| Crystal | Space group | System | Functional | Remark | Result |
|---|---|---|---|---|---|
| Sc(TeO3)F | Pnna | vanadium-on-Sc substitution, 4d position, fractional coordinates 0.07, 0.25, 0.25 | r2SCAN with HSE06 band edges | - | unpaired-electron count n_unp at a net charge of +2 0.00; unpaired-electron count n_unp at a net charge of +1 1; unpaired-electron count n_unp at a net charge of 0 2; unpaired-electron count n_unp at a net charge of -1 3 |
| rock salt rubidium hydride | - | Sr(Rb) | r2SCAN+rVV10 with HSE06 band edges | - | (0/+1) thermodynamic transition level above the valence band edge 3.77 eV; (0/+1) thermodynamic transition level below the conduction band edge 0.13 eV |
| sodium arsenide(0001) slab | P63/mmc | Na termination above NaAs, from the bulk band edges | HSE06 | - | electron affinity χ 2.2 eV |
| silicon | - | (Ga(Si) + Co(i)) complex | HSE06 | - | association energy (isolated defects minus complex) for Fermi level at the valence band maximum 0.59 eV; association energy (isolated defects minus complex) for Fermi level in the middle of the gap 0.59 eV; association energy (isolated defects minus complex) for Fermi level at the conduction band minimum 0.53 eV; association energy (isolated defects minus complex) for neutral pair from neutral constituents 1.68 eV |
| DyCoSn(1 0 0) slab | Pnma | Dy termination above Co | r2SCAN | 4f moments left out | site-projected magnetic moment of the outermost Co atoms 1.58 μB |
| CaAl12O19 | P63/mmc | neutral Al vacancy, site 12k at 0.17 0.34 0.11, Al-rich | r2SCAN | - | unrelaxed formation energy E_f 13.41 eV |
| CdI2-type germanium diiodide(10-10) slab | P-3m1 | I termination above Ge, from the bulk band edges | HSE06 | - | electron affinity χ 3.6 eV |
| CdCN2 | R-3m | (10-14) surface, ending in N over CdC | r2SCAN | - | shift of the outer N atoms toward the vacuum, relative to the slab midplane -0.30 Å |
| Na2CaZrSi2O7F2 | P21/c | Mg(Na), Wyckoff site 4e at 0.11, 0.07, 0.12, growth conditions giving the lowest defect formation energy | r2SCAN with HSE06 band edges | - | formation energy (E_F = E_g/2) -0.79 eV |
| orthorhombic disilicon dinitride oxide | - | diffusion of interstitial Cr, charge state +1, unpaired electrons: 5 | HSE06 | - | E_m along [0 0 1] 0.34 eV |
| Hf2Ag | I4/mmm | dilute Si solute | r2SCAN | it replaces Ag | dissolution energy at saturation 1.48 eV; solute misfit volume -2.9 Å³ per solute atom |
| tetragonal barium titanate | P4mm | Ti(i) | HSE06 | By its imaginary polar vibration the perfect crystal would distort at 0 K, and these numbers are for the undistorted form | ZPL energy for hole capture by the +3 charge state 2.17 eV; lattice relaxation energy for hole capture by the +3 charge state 1.04 eV; mean phonon energy E_ph for capture of a hole by the +3 charge state 58 meV; classical hole capture barrier (q = +3) 0.31 eV; PL band maximum ħω_max for radiative capture of a VBM hole in charge state +3 1.13 eV; PL FWHM (300 K, hole capture, initial charge +3) 0.64 eV |